DFT results

P42/nmc tetragonal Hf0.5Zr0.5O2, Mn on 3.12% of cation sites, compensating O vacancies on 1.56% of O sites, zero stress, one Zr16Hf15MnO63 special quasirandom structure (SQS) | HSE06 (remark: not checked against measurements) | computed band-gap energy (counting any defect levels) 4.43 eV
tetragonal (P42/nmc) HfO2 with Pb on 9.38% of the cation sites and compensating vacancies on 4.69% of the O sites, stress-free, one quasi-random Hf29Pb3O61 cell | r2SCAN+rVV10 (remark: not checked against measurements; the tetragonal cell is distorted, and is tetragonal only on average) | computed band-gap energy (counting any defect levels) 3.60 eV
a bilayer of WSSe (S-W-Se from the bottom) on MoSSe (Se-Mo-S from the bottom) in AbA BcB stacking, sites lettered from the bottom, anions in capitals, strained to a common lattice | optB86b-vdW (remark: not checked against measurements) | computed band-gap energy 0.93 eV
planar-constrained hexagonal h-AlN with 8.33% of the cations replaced by Ca and 8.33% by Si, Al40Ca4Si4N48 SQS supercell, one configuration, coherent with wurtzite (0001) at -1% biaxial strain | HSE06 on r2SCAN+rVV10 geometries (remark: this method missed its lab check) | computed band-gap energy (counting any defect levels) 4.27 eV
nonpolar o-HfO2 (Pbcn) with a cation-site Si fraction of 3.12% and uncompensated vacancies on 1.56% of the O sites, zero stress, one Hf31SiO63 special quasirandom structure (SQS) | r2SCAN+rVV10 (remark: not checked against measurements) | computed band-gap energy (counting any defect levels) 2.63 eV
wurtzite GaN alloyed with Y at 16.7% of the cation sites, film orientation (0001), -2% biaxial strain, Ga40Y8N48 simulation cell, one quasi-random structure | LDA (remark: the same calculation in HSE06 missed its lab check) | computed band-gap energy (counting any defect levels) 2.09 eV
rutile-phase TiO2 with 1 substitutional Si on the Ti sublattice per 8-formula-unit supercell, epitaxial (110) film, +2% in-plane biaxial strain, P1 symmetry | LDA (remark: not checked against measurements; for one orientation of the dopants) | computed band-gap energy 1.80 eV
monoclinic Hf0.5Zr0.5O2 of space group P21/c doped with Al (6.25% of cation sites) and Y (6.25% of cation sites), compensated by vacancies on 3.12% of O sites, zero stress, one Hf14Zr14Al2Y2O62 special quasirandom structure (SQS) | HSE06 on r2SCAN+rVV10 geometries (remark: not checked against measurements) | computed band-gap energy (counting any defect levels) 5.25 eV
oxygen-deficient antipolar Pbca HfO2 with cation fractions of 6.25% Al and 3.12% Ti compensated by vacancies at 1.56% of the oxygen positions, zero stress, one Hf29Al2TiO63 special quasirandom structure (SQS) | LDA (remark: not checked against measurements) | computed band-gap energy (counting any defect levels) 3.14 eV
rutile TiO2 with 1 Te for Ti in 8 formula units, stress-free, space group Cm | DD-PBE0 on r2SCAN+rVV10 geometries (remark: not checked against measurements) | computed band-gap energy 1.70 eV
wurtzite AlN co-doped with Mg (4.17% of cation sites) and Ta (2.08% of cation sites), fully relaxed, one Al45Mg2TaN48 SQS, lowest unconstrained polarization switching pathway found for 48 f.u. | HSE06 on r2SCAN+rVV10 geometries | computed band-gap energy (at the transition state) 4.08 eV
planar-constrained hexagonal h-GaN with 6.25% of the cations replaced by Zn and 2.08% by Mo, zero stress, one Ga44Zn3MoN48 special quasirandom structure (SQS) | HSE06 on r2SCAN+rVV10 geometries (remark: this method missed its lab check) | computed band-gap energy (counting any defect levels) 1.97 eV
P42/nmc tetragonal Hf0.5Zr0.5O2, Ba on 3.12% of cation sites, compensating O vacancies on 1.56% of O sites, film constrained in plane to the (001) net of the polar phase, biaxially strained by +2%, own lowest-energy orientation, alloy modeled by one Zr16Hf15BaO63 SQS | r2SCAN (remark: not checked against measurements; the tetragonal cell is distorted, and is tetragonal only on average) | computed band-gap energy (counting any defect levels) 4.64 eV
P42/nmc tetragonal ZrO2, Gd on 6.25% of cation sites, compensating O vacancies on 1.56% of O sites, film constrained in plane to the (001) net of the polar phase, biaxially strained by 0%, own lowest-energy orientation, alloy modeled by one Zr30Gd2O63 SQS | r2SCAN (remark: not checked against measurements; 4f levels left out) | computed band-gap energy (counting any defect levels) 4.56 eV
polar orthorhombic (Pca21) HfO2 with C on 3.12% of the cation sites, stress-free, one quasi-random Hf31CO64 cell, lowest unconstrained path found for polarization reversal in 32 formula units | HSE06 on r2SCAN+rVV10 geometries | computed band-gap energy (at the transition state) 4.84 eV
ZB GaN containing 8.33% indium (cation basis), zero stress, one Ga44In4N48 special quasirandom structure (SQS) | HSE06 on r2SCAN+rVV10 geometries (remark: this method missed its lab check) | computed band-gap energy (counting any defect levels) 2.72 eV